rock-salt YSe (Fm-3m) (+0.8% uniaxial strain along [001]) was studied in LAK, where its density of states N(E) averaged over approximately EF ± 0.2 eV equals 0.517 states/eV per atom, its average Fermi velocity equals 8.186 10⁵ m/s, its strain energy equals 0.727 meV/atom and its applied uniaxial stress (σ > 0 for tension) equals 1.365 GPa.

La4WAs2Te (P2/m) was studied in DFT-HSE06 (remark: doubtful: the run may have ended in a false, metastable or unconverged electronic or spin state), where its density of states N(E) averaged over approximately EF ± 0.2 eV equals 0.643 states/eV per atom.

AsSe₅Zr₄ (C2/m) was studied in v2-sregTM, where its density of states N(E) averaged over approximately EF ± 0.2 eV equals 0.410 states/eV per atom.

Within DFT (LDA), CN₄Nb₅ (R3̄m) (at p = 20 GPa) is found to have a density of states N(E) averaged over approximately EF ± 0.2 eV of 0.405 states/eV per atom.

C₅Nb₂Si₂Zr (P3m1) was studied in DFT (LDA), where its density of states N(E) averaged over approximately EF ± 0.2 eV equals 0.378 states/eV per atom.

Ir₃MoSi₅ (P3m1) was studied in mBEEF, where its density of states N(E) averaged over approximately EF ± 0.2 eV equals 0.143 states/eV per atom.

AgGePd₂ (P4/mmm) was studied in DFT-PBEsol, where its density of states N(E) averaged over approximately EF ± 0.2 eV equals 0.576 states/eV per atom, its average Fermi velocity equals 4.892 10⁵ m/s, its arithmetic mean of the Voigt and Reuss shear moduli equals 40.31 GPa, its aggregate Young's modulus Y (VRH) equals 111.7 GPa, its c11 equals 204.1 GPa and its c12 equals 125.8 GPa.

Within DFT-r2SCAN, CoPdN3 (R3c) (on the lattice of CoPdO3) is found to have a density of states N(E) averaged over approximately EF ± 0.2 eV of 0.501 states/eV per atom.

CuSbAs2 (I-42d) (-3% biaxial strain in the (001) plane) was studied in DFT-PBEsol, where its density of states N(E) averaged over approximately EF ± 0.2 eV equals 0.210 states/eV per atom, its strain energy equals 11.70 meV/atom and its average in-plane stress (tensile positive) equals -2.633 GPa.

Within WC, AlCrO₂Zr₆ (Amm2) (at p = 4 GPa) is found to have a density of states N(E) averaged over approximately EF ± 0.2 eV of 0.715 states/eV per atom.

Within TASK, AgMoPd₂ (P4/mmm) (at p = 16 GPa) is found to have a density of states N(E) averaged over approximately EF ± 0.2 eV of 0.563 states/eV per atom, an average Fermi velocity of 4.046 10⁵ m/s, an electron spin polarization in an energy window around EF of 88.48 % and a max. atomic spin moment ms of 2.571 μB.

AlAuNiPd₃ (P6̄m2) (constrained to the NiAuPd₃In lattice) was studied in LAK, where its density of states N(E) averaged over approximately EF ± 0.2 eV equals 0.420 states/eV per atom.

Within r2SCAN+D3(BJ), S (P4₂/mnm) (at p = 4 GPa) (remark: doubtful) is found to have a density of states N(E) averaged over approximately EF ± 0.2 eV of 0.513 states/eV per atom and an average Fermi velocity of 5.823 10⁵ m/s.

L12 Pd₃V (+1.5% uniaxial strain parallel to [001]) was studied in TPSS, where its density of states N(E) averaged over approximately EF ± 0.2 eV equals 1.087 states/eV per atom, its electron spin polarization in an energy window around EF equals 85.34 %, its max. atomic spin moment ms equals 1.374 μB, its strain energy equals 1.477 meV/atom and its applied uniaxial stress (σ > 0 for tension) equals 2.109 GPa.

Within DFT-r2SCAN, Pb₂Si₃Sn₅ (Imm2) (constrained to the Sn₅Ge₂Si₃ lattice) is found to have a density of states N(E) averaged over approximately EF ± 0.2 eV of 0.166 states/eV per atom.

FeMnNiPt₃ (P4mm) (at p = 6 GPa) was studied in DFT-r2SCAN (remark: not the ground state), where its density of states N(E) averaged over approximately EF ± 0.2 eV equals 0.817 states/eV per atom, its electron spin polarization in an energy window around EF equals -51.65 % and its max. atomic spin moment ms equals 3.803 μB.

Within DFT-HSE06, VNi2Al (P4/mmm) is found to have a density of states N(E) averaged over approximately EF ± 0.2 eV of 0.622 states/eV per atom and an average Fermi velocity of 4.209 10⁵ m/s.

Within r2SCAN+D3(BJ), Mo₂S₃Se₃Ta (Cm) is found to have a density of states N(E) averaged over approximately EF ± 0.2 eV of 0.340 states/eV per atom.

Within DFT-r2SCAN, Ni₃PdSi₂ (P6̄m2) is found to have a density of states N(E) averaged over approximately EF ± 0.2 eV of 0.552 states/eV per atom.

Within OFR2, C₄GeSi₄Sn (Cm) is found to have a density of states N(E) averaged over approximately EF ± 0.2 eV of 0.084 states/eV per atom.

Al₂PtTi (P4/mmm) (constrained to the TiNiAl₂ lattice) was studied in DFT-r2SCAN, where its density of states N(E) averaged over approximately EF ± 0.2 eV equals 0.306 states/eV per atom and its average Fermi velocity equals 4.866 10⁵ m/s.

CuPd₂Ta (P4/mmm) (constrained to the TaAu₂Cu lattice) was studied in DFT-r2SCAN, where its density of states N(E) averaged over approximately EF ± 0.2 eV equals 0.580 states/eV per atom and its average Fermi velocity equals 4.607 10⁵ m/s.

Within optB88-vdW, Co₃Ni₂PtW₂ (Pmm2) is found to have a density of states N(E) averaged over approximately EF ± 0.2 eV of 0.793 states/eV per atom.

Within DFT (LDA), O₂Ta (P3̄m1) is found to have a density of states N(E) averaged over approximately EF ± 0.2 eV of 0.666 states/eV per atom and an average Fermi velocity of 3.286 10⁵ m/s.